Computed values

| Formula | Symmetry | Case | Method | Remark | Result |
|---|---|---|---|---|---|
| Cu$_{4}$Ga$_{3}$InO$_{8}$ | C2/m | $\mathrm{V_{Ga}}^{0}$ (site 1 of 2), calculated in a cell of 32 atoms | r²SCAN+D4 | doubtful | net spin magnetisation per cell 3 μ_B |
| Hf$_{3}$N$_{4}$ | I4$_{1}$/amd | $\mathrm{Bi_{Hf}}$ (4-fold site), 1 out of 12 | HSEsol | doubtful | net spin magnetisation per cell 0.500 μ_B; maximum local spin moment 0.066 μ_B |
| Cd3ZnS2Se2 | P1 | neutral Zn vacancy, 32-atom cell | PBE | doubtful: the moment doesn't fit the electron count, so bands are partly filled on this k-mesh | net spin magnetisation per cell 0.808 μ_B; maximum local spin moment 0.096 μ_B |
| AlCo | P2$_{1}$3 | $\mathrm{Al_{Co}}^{0}$, calculated in a cell of 32 atoms | PBE | doubtful | net spin magnetisation per cell 3.022 μ_B |
| O$_{2}$Ti-II | - | $\mathrm{N_{O}}$, 1 out of 16 | PBE+U | - | net spin magnetisation per cell 1 μ_B; maximum local spin moment 0.768 μ_B |
| ClNZr | R$\bar{3}$m | $\mathrm{V_{Zr}}^{0}$, calculated in a cell of 24 atoms | LDA | - | net spin magnetisation per cell 2 μ_B; maximum local spin moment 0.499 μ_B |
| CdTe$_{3}$Zn$_{2}$ | P3m1 | $\mathrm{F_{i}}^{0}$, calculated in a cell of 24 atoms | vdW-DF-C09 | doubtful | net spin magnetisation per cell 0.066 μ_B; maximum local spin moment 0.014 μ_B |
| Al$_{2}$Fe$_{4}$VW | P4/mmm | $\mathrm{Zn_{Fe}}$, 1 out of 16 | PBEsol | - | net spin magnetisation per cell 3.058 μ_B; maximum local spin moment 0.781 μ_B |
| MgCd2ZnSe4 | R3m | As substituting for Se (next to 3 Cd and 1 Mg), 25% As | PBEsol | doubtful | net spin magnetisation per cell 0.184 μ_B; maximum local spin moment 0.074 μ_B |
| hexagonal La$_{2}$O$_{3}$ | P$\bar{3}$m1 | $\mathrm{V_{La}}^{0}$, calculated in a cell of 30 atoms | PBE | - | net spin magnetisation per cell 3 μ_B; maximum local spin moment 0.291 μ_B |
| GeSi$_{5}$ | P3m1 | $\mathrm{V_{Si}}^{0}$ (site 7 of 10), calculated in a cell of 36 atoms | PBEsol | doubtful | net spin magnetisation per cell 0.222 μ_B; maximum local spin moment 0.035 μ_B |
| IPTi | P3m1 | $\mathrm{Si_{P}}$, 1 out of 9 | PBE+D3(BJ) | doubtful | net spin magnetisation per cell 0.497 μ_B; maximum local spin moment 0.047 μ_B |
| GaIn$_{3}$Se$_{2}$Te$_{2}$ | P3m1 | $\mathrm{Pb_{In}}$ (next to 1 In and 3 Se), 1 out of 12 | LDA | doubtful: the moment doesn't fit the electron count, so bands are partly filled on this k-mesh | net spin magnetisation per cell 0.557 μ_B; maximum local spin moment 0.067 μ_B |
| Al$_{2}$InP$_{3}$ | Imm2 | $\mathrm{V_{P}}^{0}$ (next to 2 Al and 2 In), calculated in a cell of 30 atoms | PBEsol | doubtful | net spin magnetisation per cell 0.998 μ_B |
| CsGaS$_{2}$-mC16 | C2/c | $\mathrm{V_{Ga}}^{0}$, calculated in a cell of 32 atoms | PBE+D3(BJ) | doubtful | net spin magnetisation per cell 0.000 μ_B; maximum local spin moment 0.000 μ_B |
| 2H-CSi | P6$_{3}$mc | $\mathrm{In_{Si}}$, 1 out of 18 | mBJ | - | net spin magnetisation per cell 1 μ_B; maximum local spin moment 0.125 μ_B |
| 1T-HfSe2 | P-3m1 | Sb substituting for Se, 1 in 18 | PBE+D3(BJ) | doubtful | net spin magnetisation per cell 0.240 μ_B; maximum local spin moment 0.036 μ_B |
| SnBi2Sb2Te7 | P-3m1 | neutral Bi vacancy, 36-atom cell | PBE+D3(BJ) | doubtful | net spin magnetisation per cell 0.113 μ_B; maximum local spin moment 0.007 μ_B |
| GaInSe$_{2}$ | P$\bar{6}$m2 | $\mathrm{F_{i}}^{0}$, calculated in a cell of 32 atoms | LDA | doubtful | net spin magnetisation per cell 0.000 μ_B; maximum local spin moment 0.000 μ_B |
| Ge$_{2}$N$_{8}$SiSn$_{3}$ | Pm | $\mathrm{V_{N}}^{0}$ (site 2 of 8), calculated in a cell of 28 atoms | MS2 | doubtful | net spin magnetisation per cell 0.363 μ_B; maximum local spin moment 0.077 μ_B |
| HfSiC2 | P3m1 | neutral C vacancy (site 2 of 6), 36-atom cell | RPBE | doubtful: the moment doesn't fit the electron count, so bands are partly filled on this k-mesh | net spin magnetisation per cell 0.875 μ_B; maximum local spin moment 0.109 μ_B |
| Cd$_{2}$S$_{3}$Zn | Imm2 | $\mathrm{V_{Cd}}^{0}$, calculated in a cell of 30 atoms | r²SCAN | doubtful: the moment doesn't fit the electron count, so bands are partly filled on this k-mesh | net spin magnetisation per cell 1.799 μ_B; maximum local spin moment 0.228 μ_B |
| SSeSn | - | $\mathrm{As_{Se}}$ in a sheet, doped with 8.33% arsenic | PBE | - | net spin magnetisation per cell 1 μ_B; maximum local spin moment 0.147 μ_B |
| phenacite-type Ge$_{3}$N$_{4}$ | - | $\mathrm{C_{N}}$ (site 2 of 2), 1 out of 16 | PBE+D3 | - | net spin magnetisation per cell 0.999 μ_B; maximum local spin moment 0.383 μ_B |
| O$_{3}$Y$_{2}$ | R$\bar{3}$c | $\mathrm{H_{i}}^{0}$, calculated in a cell of 30 atoms | WC | - | net spin magnetisation per cell 1 μ_B; maximum local spin moment 0.166 μ_B |
| CdHgS$_{4}$Zn$_{2}$ | R3m | $\mathrm{Sb_{S}}$ (next to 3 Hg and 1 Zn), 1 out of 16 | PBEsol | doubtful: the moment doesn't fit the electron count, so bands are partly filled on this k-mesh | net spin magnetisation per cell 0.558 μ_B; maximum local spin moment 0.107 μ_B |
| BGaP$_{2}$ | P3m1 | $\mathrm{V_{P}}^{0}$ (next to 3 B and 1 Ga), calculated in a cell of 36 atoms | LDA | doubtful | net spin magnetisation per cell 0.001 μ_B; maximum local spin moment 0.000 μ_B |
| MgO$_{3}$Zn$_{2}$ | Cmc2$_{1}$ | $\mathrm{N_{O}}$ (site 2 of 3), doped with 16.7% nitrogen | PBE | doubtful: the moment doesn't fit the electron count, so bands are partly filled on this k-mesh | net spin magnetisation per cell 0.714 μ_B; maximum local spin moment 0.336 μ_B |
| orthorhombic Ca$_{2}$Si | Pnma | $\mathrm{V_{Ca}}^{0}$ (3-fold site), calculated in a cell of 24 atoms | r²SCAN | doubtful: the moment doesn't fit the electron count, so bands are partly filled on this k-mesh | net spin magnetisation per cell 1.778 μ_B; maximum local spin moment 0.249 μ_B |
| Mg8S3Se5 | R3m | As substituting for S (site 3 of 3), 11.1% As | PBEsol | - | net spin magnetisation per cell 1 μ_B; maximum local spin moment 0.303 μ_B |
| Al4P3As | P-4m2 | neutral P vacancy (site 2 of 2), under +1.5% of biaxial strain in the (001) plane, 32-atom cell | r²SCAN | doubtful | net spin magnetisation per cell 0.999 μ_B |
| GeN$_{8}$Si$_{5}$ | I$\bar{4}$ | $\mathrm{Bi_{Si}}$ (site 2 of 2), 1 out of 10 | r²SCAN | doubtful | net spin magnetisation per cell 1 μ_B |